Calculated properties

| compound | space group | theory | theoretical excess of the least direct gap over the band gap in TASK [eV] |
|---|---|---|---|
| InCa₂PN₄ | Pmn2₁ | TASK | 0.00 |
| AgZnInSe3 | Cm | TASK | 0.02 |
| Sn₂TiO₆ | P4₂/mnm | TASK | 0.00 |
| Ga₄In₂O₉ | C2/m | TASK | 0.00 |